When V_Ga near the interface of SiO₂ on polar Al₀.₂₅Ga₀.₇₅N surfaces (in Al₀.₂₅Ga₀.₇₅N, 3.9 Å from interface 2 (Al₀.₂₅Ga₀.₇₅N (0001̄), N face, against SiO₂), 4 N neighbours) is calculated with DFT-HSE06 (remark: one site in one model; not converged with the cell's size; an unsure charge correction; this method missed its lab check), the E_t − E_v (-2/-3), a-SiO₂ is 3.14 eV and the E_CBM(a-SiO₂) − ε(-2/-3) is 4.34 eV. When an O vacancy defect near the polar-face SiO₂/4H-SiC interface, model no. 3 (3.2 Å into the amorphous SiO₂ from interface 1, the Si face (0001) of 4H-SiC against SiO₂, site bonded to 2 Si) is calculated with DFT-HSE06 (remark: one site in one model; one charge is only metastable; this method missed its lab check), the E_t − E_v (0/-1), a-SiO₂ is 8.28 eV, the E_CBM(a-SiO₂) − ε(0/-1) is -0.81 eV, the Fermi level above the 4H-SiC VBM at which charge states 0 and -2 have equal formation energy is 4.62 eV, the E_C − ε(0/-2) of 4H-SiC is -1.49 eV, the E_t − E_v (0/-2), a-SiO₂ is 7.24 eV and the E_CBM(a-SiO₂) − ε(0/-2) is 0.24 eV.